Computed values

| compound | space group | system | theory | remark | E_f [eV/atom] | experiment |
|---|---|---|---|---|---|---|
| Sn₂CGe | P3m1, trigonal | - | GGA-PBEsol | doubtful: it includes the strain energy of another functional's geometry | 0.66 | - |
| NbW2S5Se | Cm | sheet, 1 layer | rev-vdW-DF2 | doubtful: it includes the strain energy of another functional's geometry | -0.93 | - |
| SiGe₂P₄ | P2₁/m, monoclinic | - | GGA-PBE | - | 0.18 | - |
| AlIn₃PAs₃ | Amm2, orthorhombic | - | PW91 | - | -0.32 | - |
| YVO4 | I41/amd | - | PW91 | - | -3.13 | - |
| Ta₂WMoP₄ | Cm, monoclinic | - | r²SCAN | - | -0.76 | - |
| spinel Y₂ZnS₄ | - | - | rev-vdW-DF2 | - | -1.83 | - |
| LaTaO₄ | C2/m, monoclinic | - | GGA-PBEsol | - | -3.22 | - |
| TiW | P2₁/m, monoclinic | - | MACE-MPA-0 (machine-learned potential) | - | -0.02 | - |
| Y₂Lu₂S₃O₃ | C2, monoclinic | - | MACE-MPA-0 (machine-learned potential) | - | -2.75 | - |
| LiSbTiSnO₆ | R3, rhombohedral | - | MACE-MPA-0 (machine-learned potential) | - | -2.10 | - |
| Zn₄Se₂STe | Pmm2, orthorhombic | - | PBEsol+D3(BJ) | doubtful: it includes the strain energy of another functional's geometry | -0.57 | - |
| GaAlPSb | R3m | - | PET-MAD-S 1.6+D3(BJ) (machine-learned potential) | - | -0.36 | - |
| InSbTe₃ | R3m, rhombohedral | 2D form, 1 layer | PET-MAD-S 1.6 (machine-learned potential) | doubtful: it includes the strain energy of another functional's geometry | -0.25 | - |
| Pd4Se3S5 | R3 | - | r²SCAN | doubtful: it includes the strain energy of another functional's geometry | -0.27 | - |
| KSbSe₂ | P2/c, monoclinic | - | GGA-PBE | - | -0.71 | - |
| Zr4O4Te3S | R3 | - | GGA-PBE | - | -2.07 | - |
| BaSrHf₂O₆ | Cmmm, orthorhombic | - | optB88-vdW | doubtful: it includes the strain energy of another functional's geometry | -3.72 | - |
| Hf₂Zr₂CN₃ | P3̄m1, trigonal | - | MACE-MPA-0 (machine-learned potential) | - | -1.52 | - |
| ZrSnS₂TeSe | - | 2D form | MACE-MPA-0 (machine-learned potential) | - | -0.78 | - |
| Pt4S3Se3Te2 | Pm | - | revPBE | doubtful: it includes the strain energy of another functional's geometry | -0.25 | - |
| InH₃O₃ | P6₃/m, hexagonal | - | SevenNet-l3i5+D3(BJ) (machine-learned potential) | - | -1.18 | InH3O3 (Im-3): formation enthalpy = -895 kJ/mol (298 K) |
| BeZn₄Se₅ | I4̄m2, tetragonal | - | PET-OMat-S (machine-learned potential) | - | -0.71 | - |
| TiPdGe | P6̄2m, hexagonal | - | AM05 | doubtful: it includes the strain energy of another functional's geometry | -0.76 | - |
| HfWO₄ | Pc, monoclinic | - | LAK | doubtful: it includes the strain energy of another functional's geometry | -2.78 | - |
| chalcopyrite AgAlS2 | I-42d | - | DFT-LDA | - | -0.88 | - |
| Sb₂S₃ | C2/m, monoclinic | - | DFT-LDA | doubtful: it includes the strain energy of another functional's geometry | -0.33 | Sb2S3 (amorphous): formation enthalpy = -0.305 eV/atom (298 K) |
| BaSrBi5Sb | P4/mmm | - | MACE-MPA-0 (machine-learned potential) | - | -0.47 | - |
| ordered Cd₀.₇₅Zn₀.₂₅Te | P4̄3m, cubic | - | DFT-LDA | - | -0.22 | - |
| Si₃GeN₄O₂ | P1, triclinic | - | GGA-PBE | - | -1.33 | - |
| HfSnO4 | Cmmm | - | GGA-PBE | doubtful: it includes the strain energy of another functional's geometry | -2.50 | - |
| Cd₂Zn₂SnGeO₈ | Pmm2, orthorhombic | - | PW91 | doubtful: it includes the strain energy of another functional's geometry | -1.40 | - |